Calculations on a neutral Sr-site vacancy (next to 12 Rh and 4 Sr) in ordered Sr$_{0.75}$Ca$_{0.25}$Rh$_{2}$ [Cm] (supercell of 36 atoms) with r²SCAN (remark: doubtful: the average over energy may be far from the value at the Fermi level itself, and can even change the other way) yield a density of states within about 0.4 eV of the Fermi level of 1.078 states/eV per atom.
Calculations on Np$_{3}$Se$_{4}$ [I-43d] with r²SCAN yield a density of states within about 0.4 eV of the Fermi level of 0.678 states/eV per atom, a spin polarisation near the Fermi level of 78.18 % and a largest spin moment on one atom of 4.104 μB.
With r2SCAN+D4, we obtain for a neutral In antisite on the As site (site 1 of 2) in In$_{4}$NAs$_{3}$ [Amm2] (supercell of 32 atoms) a density of states within about 0.4 eV of the Fermi level of 0.165 states/eV per atom.
With r²SCAN, we obtain for a neutral La-site vacancy in La$_{2}$IrPt$_{3}$Ga$_{4}$ [P-4m2] (supercell of 30 atoms) a density of states within about 0.4 eV of the Fermi level of 0.517 states/eV per atom.
With rev-vdW-DF2, we obtain for Sb-site Bi in Ca$_{2}$Pd$_{6}$Sb$_{3}$ [P31m] (1 out of 9) a density of states within about 0.4 eV of the Fermi level of 0.409 states/eV per atom.
Calculations on Y4RuCu2Zn [R-3m] with HSE06 yield a density of states within about 0.4 eV of the Fermi level of 0.543 states/eV per atom.
With r²SCAN, we obtain for a neutral Rh-site vacancy in FeRh$_{2}$Al$_{3}$ [P4/mmm] (supercell of 24 atoms) a density of states within about 0.4 eV of the Fermi level of 0.457 states/eV per atom.
Calculations on HfNiSi$_{2}$ [P4/nmm] with vdW-DF-C09 yield a density of states within about 0.4 eV of the Fermi level of 0.596 states/eV per atom.
Calculations on La$_{4}$AsTe$_{3}$ [Cmmm] with HSE06 yield a density of states within about 0.4 eV of the Fermi level of 0.421 states/eV per atom.
With PBEsol, we obtain for CaNi$_{2}$Ga [P6$_{3}$/mmc] a density of states within about 0.4 eV of the Fermi level of 0.613 states/eV per atom.
With r2SCAN+SOC, we obtain for a neutral Sb antisite on the Si site in Y$_{6}$Si$_{2}$SbTe$_{3}$ [P-1] (supercell of 36 atoms) a density of states within about 0.4 eV of the Fermi level of 0.265 states/eV per atom.
With HSE06, we obtain for GaSnBi [Cm] a density of states within about 0.4 eV of the Fermi level of 0.431 states/eV per atom.
Calculations on Ir substituting for Co (14-fold site) in Fe6Co3Pt2Ni [P4mm] (16.7% Ir) with MS-B86bl yield a density of states within about 0.4 eV of the Fermi level of 0.707 states/eV per atom, a spin polarisation near the Fermi level of -47.93 %, a net spin moment of the cell of 47.32 μB and a largest spin moment on one atom of 3.087 μB.
Calculations on a neutral native Al interstitial in Sc$_{2}$AgAl$_{2}$ [P4/mbm] (supercell of 30 atoms) with mBEEF yield a density of states within about 0.4 eV of the Fermi level of 0.557 states/eV per atom.
With TPSS, we obtain for Sn-site Sb in MgRuIrSn [F-43m] (25% Sb doping) a density of states within about 0.4 eV of the Fermi level of 0.275 states/eV per atom.
With LDA+SOC, we obtain for S substituting for Br in Cs2MoBr6 [Fm-3m] (1 in 24) a density of states within about 0.4 eV of the Fermi level of 0.388 states/eV per atom, a net spin moment of the cell of 6.97 μB, a largest spin moment on one atom of 1.652 μB and a largest orbital moment on one atom, in size of 0.223 μB.
Calculations on Si-site Al (site 5 of 5) in Sn$_{5}$Ge$_{2}$Si$_{5}$ [P3m1] (1 out of 15) with SCAN+rVV10 yield a density of states within about 0.4 eV of the Fermi level of 0.088 states/eV per atom.
Calculations on a neutral Sr-site vacancy (next to 2 Pd and 4 Zn) in Sr$_{4}$PdZn$_{3}$ [Pmm2] (supercell of 32 atoms) with PBEsol yield a density of states within about 0.4 eV of the Fermi level of 0.657 states/eV per atom.
With mBEEF, we obtain for a neutral C-on-Al antisite in LaMn2Al2C [P4/mmm] (24-atom cell) a density of states within about 0.4 eV of the Fermi level of 0.514 states/eV per atom, a spin polarisation near the Fermi level of 8.97 %, a net spin moment of the cell of 18.22 μB and a largest spin moment on one atom of 2.765 μB.
With SOGGA11, we obtain for SrZnInGa2 [C2] a density of states within about 0.4 eV of the Fermi level of 0.298 states/eV per atom.
Calculations on ordered PtSe$_{1.6}$Te$_{0.4}$ [P3m1] with HSE06+D3(BJ) yield a density of states within about 0.4 eV of the Fermi level of 0.207 states/eV per atom.
With SG4, we obtain for AgGaSe$_{2}$ [C2/m] a density of states within about 0.4 eV of the Fermi level of 0.346 states/eV per atom.
Calculations on As-site Sc in Cu$_{3}$AsS$_{4}$ [P-43m] (1 out of 4) with mBEEF yield a density of states within about 0.4 eV of the Fermi level of 0.467 states/eV per atom.
Calculations on Mg-site Zn in MgNi$_{4}$Sb [F-43m] (1 out of 4) with LDA yield a density of states within about 0.4 eV of the Fermi level of 1.004 states/eV per atom.